{"formula": "LuTlAsCl", "sg": "R3m", "case": "sheet, 1 layer", "xc": "LDA", "remark": "doubtful", "electron affinity [eV]": 3.57}
{"formula": "zinc-blende GaP", "sg": "F-43m", "case": "(110) surface, 11.5 Å film", "lab value": "electron affinity 3.45 eV (single crystal, (110) face, cleaved surface, approximate preliminary value, photoemission)", "xc": "PBE+D4", "electron affinity [eV]": 4.20}
{"formula": "α-quartz germanium dioxide", "case": "(0001) slab, 9.6 Å film", "xc": "rev-vdW-DF2", "electron affinity [eV]": 5.08}
{"formula": "ordered PbSe₀.₆Te₀.₄", "sg": "C2/m", "case": "(100) slab, 19.1 Å film", "xc": "LDA", "electron affinity [eV]": 4.33}
{"formula": "AlBN₂", "sg": "R3m", "case": "(112̄0) slab, 7.1 Å film", "xc": "PBEsol+D3(BJ)", "electron affinity [eV]": 2.87}
{"formula": "ordered Sn₀.₅Ge₀.₅", "sg": "P3m1", "case": "(112̄0) slab, 8.6 Å film, hydrogen-capped", "xc": "PBE", "electron affinity [eV]": 3.72}
{"formula": "YScO3", "sg": "Pnma", "case": "(100) surface, 8.6 Å film", "xc": "PBE", "electron affinity [eV]": 2.53}
{"formula": "ordered PbSe₀.₅Te₀.₅", "sg": "R3̄m", "case": "(112̄0) slab, 8.8 Å film", "xc": "LDA", "electron affinity [eV]": 4.12}
{"formula": "Zn₆As₃BrCl₂", "sg": "P31m", "case": "(101̄0) slab, 18.5 Å film", "xc": "PBEsol", "electron affinity [eV]": 4.45}
{"formula": "sodium carbide", "sg": "I4₁/acd", "case": "(110) slab, 4.7 Å film", "xc": "PBEsol", "electron affinity [eV]": 0.84}
{"formula": "SiCO4", "case": "(010) film, about 8 Å thick (on the ordered crystal's own axes), with Te for the outermost O", "xc": "rVV10", "electron affinity [eV]": 3.81}
{"formula": "lithium zinc phosphide", "case": "(110) slab, about 8 Å thick", "xc": "r²SCAN", "electron affinity [eV]": 2.57}
{"formula": "Li2ReCl6", "sg": "R-3", "case": "sheet, 2 layers", "xc": "PBE+D3(BJ)", "electron affinity [eV]": 5.32}
{"formula": "stishovite (silica)", "sg": "P4₂/mnm", "case": "(100) slab, 6.3 Å film", "lab value": "SiO2 (phase not stated): electron affinity 0.9 eV", "xc": "HSE06@PBE", "electron affinity [eV]": 3.62}
{"formula": "WSSe", "sg": "P-3m1", "case": "sheet, 1 layer", "xc": "PBE", "remark": "doubtful", "electron affinity [eV]": 3.98}
{"formula": "RbBiO₂", "sg": "C2/c", "case": "(001) slab, 5.0 Å film", "xc": "r2SCAN+D3(BJ)", "electron affinity [eV]": 1.85}
{"formula": "silicon carbide", "sg": "P6₃/mmc", "case": "(101̄0) slab, 5.0 Å film", "lab value": "SiC (α (hexagonal), P63mc): electron affinity 3.3 eV", "xc": "PBEsol", "electron affinity [eV]": 5.75}
{"formula": "BiScSb2Se2Te4", "case": "sheet", "xc": "HSE06", "remark": "doubtful", "electron affinity [eV]": 4.48}
{"formula": "CaAl₂Si₂", "case": "(112̄0) slab, about 8 Å thick, with Sr for the outermost Ca", "xc": "PBEsol", "electron affinity [eV]": 3.02}
{"formula": "Al₄PAsSb₂", "sg": "Cm", "case": "(010) slab, 6.2 Å film", "xc": "LDA", "electron affinity [eV]": 5.02}
{"formula": "BiSb₃O₄Br₄", "case": "nanosheet", "xc": "r2SCAN+rVV10", "remark": "doubtful", "electron affinity [eV]": 4.86}
{"formula": "GeBiSbS₄", "sg": "R3m", "case": "nanosheet, 1 layer", "xc": "rev-vdW-DF2", "remark": "doubtful", "electron affinity [eV]": 5.22}
{"formula": "ScInO₃", "sg": "R3c", "case": "(112̄0) slab, 10.8 Å film", "xc": "PBEsol", "electron affinity [eV]": 4.50}
{"formula": "ordered InTe₀.₅Se₀.₅", "sg": "P6₃mc", "case": "nanosheet, 1 layer", "xc": "LDA", "remark": "doubtful", "electron affinity [eV]": 4.55}